[rev-vdW-DF2//r2SCAN+rVV10] atomic O adsorbed on hydroxylated rutile SnO2(110), with 4.7 terminal OH and 4.7 bridging OH per nm², coverage 0.78 per nm², reacted: O2H (with OH from the surface, on Sn) (remark: not checked against measurements; depends on the slab's thickness; other products may be lower): reactive adsorption energy from the gas (negative if exothermic) = -2.27 eV
[HSE06-D3(BJ)//r2SCAN+rVV10] β-Si3N4(0001) with 6.0 OH and 6.0 NH per nm², reaction O-H* + butanal → O-(butanal·H)*, 1.50 nm² cell (remark: r2SCAN+rVV10 missed its lab check on barriers; an unconfirmed saddle; the slab has a lower form): activation barrier (from the adsorbed state) = 0.77 eV, transition-state energy (relative to the separated reactants) = 0.03 eV